{"compound": "TeSeO4", "space_group": "Cc", "system": "O vacancy, site 4a at 0.5 0.25 0.82", "method": "r2SCAN with HSE06 band edges", "(2+/+) level relative to the valence band maximum [eV]": 1.56, "(2+/+) level's depth below the conduction band minimum [eV]": 2.63, "(+/0) level relative to the valence band maximum [eV]": 1.72, "(+/0) level's depth below the conduction band minimum [eV]": 2.47, "(0/-) level relative to the valence band maximum [eV]": 2.87, "(0/-) level's depth below the conduction band minimum [eV]": 1.33}
{"compound": "CsCl-type GdCd", "system": "(1 1 1) facet, top layer a half layer of Cd, then Gd", "method": "r²SCAN", "work function Φ [eV]": 3.32}
{"compound": "Ba2(BO3)Br", "space_group": "P-3m1, no. 164", "system": "vacant O site", "method": "r2SCAN with HSE06 band edges", "remark": "further charges may be stable", "number of unpaired electrons in the +2 charge state": 0.00, "number of unpaired electrons in the +1 charge state": 1, "number of unpaired electrons in the 0 charge state": 0.00}
{"compound": "hexagonal lanthana", "space_group": "P-3m1, no. 164", "system": "vacant O site, 2d (1/3, 2/3, z) with z = 0.65", "method": "HSE", "remark": "further charges may be stable", "(2+/+) level relative to the valence band maximum [eV]": 3.84, "(2+/+) level's depth below the conduction band minimum [eV]": 1.44, "(+/0) level relative to the valence band maximum [eV]": 4.45, "(+/0) level's depth below the conduction band minimum [eV]": 0.82}
{"compound": "Ca3Ga2N4", "space_group": "C2/c, no. 15", "system": "native Ga interstitial, at the chemical potential limit most favorable to the defect", "method": "r2SCAN with HSE06 band edges", "formation energy (EF = Eg/2) [eV]": 4.30}
{"compound": "sapphire (aluminum oxide)", "system": "Zn-on-Al substitution complexed with interstitial Cu", "method": "HSE", "remark": "the host may rearrange around Zn_Al–Cu_i(-2); Zn_Al–Cu_i can rearrange into a lower defect", "metastable (-/2-) level relative to the valence band maximum [eV]": 7.41, "metastable (-/2-) level's depth below the conduction band minimum [eV]": 0.70}
{"compound": "half-Heusler ScNiSb", "system": "vacant Sb site, at the chemical potential limit most favorable to the defect", "method": "r2SCAN with HSE06 band edges", "charge-state +1 formation energy (EF at the VB maximum) [eV]": 3.15}
{"compound": "w-boron arsenide", "system": "(11-20) facet, top layer BAs, then BAs, from the bulk band edges", "method": "r²SCAN", "electron affinity (EA) [eV]": 3.34}
{"compound": "ordered MgTe0.5Se0.5", "space_group": "I-42d, no. 122", "system": "vacant Mg site, at the chemical potential limit most favorable to the defect", "method": "r2SCAN+rVV10 with HSE06 band edges", "charge-state +3 formation energy (EF at the VB maximum) [eV]": 1.52, "charge-state +2 formation energy (EF at the VB maximum) [eV]": 1.23, "charge-state +1 formation energy (EF at the VB maximum) [eV]": 2.08, "charge-state 0 formation energy (EF at the VB maximum) [eV]": 2.67, "charge-state -1 formation energy (EF at the VB maximum) [eV]": 3.44, "charge-state -2 formation energy (EF at the VB maximum) [eV]": 5.38}
{"compound": "Cu2BeSiSe4", "space_group": "I-42m, no. 121", "system": "(1 0 1) facet, top layer a half layer of Be, then Se, from the bulk band edges", "method": "r²SCAN", "ionisation energy [eV]": 5.28}
{"compound": "AgMgF3", "space_group": "R-3c, no. 167", "system": "(10-14) facet, top layer F, then AgMgF", "method": "r²SCAN", "ESS − EV (filled surface states) [eV]": 0.33, "isotropic part of the surface stress tensor (positive for tension) [N/m]": 0.9}
{"compound": "Pr2Ni2Cd", "space_group": "P4/mbm, no. 127", "system": "(1 0 0) facet, top layer a half layer of Cd, then Ni", "method": "r²SCAN", "isotropic part of the surface stress tensor (positive for tension) [N/m]": 0.7}
{"compound": "Ca2YGaTe5", "space_group": "Cmc2_1, no. 36", "system": "(1 0 0) facet, top layer Ca2YGaTe5, then Ca2YGaTe5, from the bulk band edges", "method": "HSE", "ionisation energy [eV]": 5.36}
{"compound": "CaSc2TiO6", "space_group": "R3", "system": "Al on Ti's site, in the growth that favours it most", "method": "r2SCAN with HSE06 band edges", "remark": "further charges may be stable", "charge-state +1 formation energy (EF at the VB maximum) [eV]": 1.24, "charge-state 0 formation energy (EF at the VB maximum) [eV]": 1.56, "charge-state -1 formation energy (EF at the VB maximum) [eV]": 2.72}
{"compound": "cubic scandia", "space_group": "Ia-3, no. 206", "system": "Si-on-Sc substitution", "method": "PBE0", "metastable (+/0) level relative to the valence band maximum [eV]": 5.74, "metastable (0/-) level relative to the valence band maximum [eV]": 5.19}
{"compound": "In2Se2S", "space_group": "C2/m", "system": "S on Se's site, site 4i at 0.1 0 0.81", "method": "r2SCAN+rVV10 with HSE06 band edges", "remark": "The perfect crystal gains by a distortion that a defect or a carrier set off in another calculation, so it is probably unstable at 0 K, and these numbers are for the undistorted form", "(+/0) level relative to the valence band maximum [eV]": 0.03, "(+/0) level's depth below the conduction band minimum [eV]": 1.96}